Ag4SbS4 in Cmcm | DFT (r2SCAN) | density of states at the Fermi level with spin-orbit coupling: 0.17 per eV per atom
CaLaRh2N2 in P-4m2 | DFT (r2SCAN) | per-atom electron population of the occupied La(5d) states: 1.7 | occupied La 5d band centre relative to EF: -2.76 eV | per-atom electron population of the occupied La(4f) states: 0.2 | occupied La 4f band centre relative to EF: -2.10 eV | per-atom electron population of the occupied Rh(4d) states: 7.9 | occupied Rh 4d band centre relative to EF: -2.59 eV
NaLiSn2S4 in Fmm2 | DFT (r2SCAN) | NN Li–S separation: 2.43 Å | NN Sn–S separation: 2.55 Å | NN Na–S separation: 2.70 Å
Ta2NbFe8Al in P3m1 | DFT (r2SCAN) | per-atom electron population of the occupied Al(3p) states: 2.6 | occupied Al 3p band centre relative to EF: -3.72 eV